DFT results

sodium tin carbide NaSnC6 [P-1, #2], element: Sn by r2SCAN+rVV10, calibrated => IS (119Sn) 2.24 mm/s